According to r2SCAN, a (001)-oriented N5Nb2V2 surface in I41/a has a specific surface energy of 1.11 J m⁻².

At the r2SCAN level, a (101)-oriented CoOReTi3V surface in I41md shows a specific surface energy of 2.48 J m⁻².

According to r2SCAN, the (21-31) surface of Sc3CrO6 in R-3 has a specific surface energy of 1.53 J m⁻².

At the r2SCAN level, a (01-15)-oriented AlLaO6SrZr surface in R3 shows a specific surface energy of 1.27 J m⁻².

At the r2SCAN level, the (110) surface of Ag2Ru2O7 in Fd-3m shows a specific surface energy of 0.92 J m⁻².

At the r²SCAN+rVV10 level, a (0001)-oriented CInNb2 MAX phase surface in P63/mmc shows a specific surface energy of 2.17 J m⁻².

According to PBEsol, a (001)-oriented B2C2Mg surface in Cmce has a specific surface energy of 1.57 J m⁻².

At the r2SCAN level, a (101)-oriented Os10Sc5Ta3Zr2 surface in C2/m shows a specific surface energy of 2.95 J m⁻².

At the r2SCAN level, a (110)-oriented Mg3Sc surface in I-43m shows a specific surface energy of 0.91 J m⁻².

At the r2SCAN level, the (112) surface of HfNiSi in Pnma (no spin) shows a specific surface energy of 2.31 J m⁻².

At the r2SCAN level, a (02-27)-oriented Ca3I2P2Sr surface in R-3m shows a specific surface energy of 0.43 J m⁻².

At the r2SCAN level, a (111)-oriented Si2Ta3 surface in I-42m shows a specific surface energy of 2.24 J m⁻².

At the r2SCAN level, a (11-20)-oriented C51O surface in R3 shows a specific surface energy of 4.29 J m⁻².

At the r2SCAN level, a (01-11)-oriented Al3LiPd2 surface in P-3m1 shows a specific surface energy of 1.30 J m⁻².

At the r2SCAN level, a (22-3)-oriented C7Sc6Ta2 surface in C2/m shows a specific surface energy of 1.41 J m⁻².

At the r²SCAN+U+rVV10 level, the (01-18) surface of RbFe(CO3)2 in R3 (remark: may be polar) shows a specific surface energy of 0.58 J m⁻².

At the r²SCAN+rVV10 level, the (110) surface of Ba2SiH4 in Imm2 (remark: perhaps lowered by a distortion) shows a specific surface energy of 0.42 J m⁻².

According to r²SCAN+U+rVV10, a (201)-oriented CuN2O6 surface in P41212 (remark: may be polar) has a specific surface energy of 0.45 J m⁻².

According to r2SCAN, a (001)-oriented Ba3O4Pt surface in I4/mmm (remark: may be polar) has a specific surface energy of 1.08 J m⁻².

According to r2SCAN, the (02-21) surface of Pb2AlNbO6 in Fm-3m has a specific surface energy of 1.00 J m⁻².

At the r2SCAN level, a (110)-oriented AsB4P3 surface in Pmn21 shows a specific surface energy of 1.58 J m⁻².

At the r²SCAN+U level, a (211)-oriented Cu3Ge2O12Ta2 surface in Pn-3 (remark: may be polar) shows a specific surface energy of 1.54 J m⁻².

At the r²SCAN+rVV10 level, a (114)-oriented Cu2LiS4Sb surface in I-4 (remark: may be polar) shows a specific surface energy of 0.62 J m⁻².

According to r²SCAN+rVV10, a (011)-oriented Gd3NTe3 surface in P21/c has a specific surface energy of 0.78 J m⁻².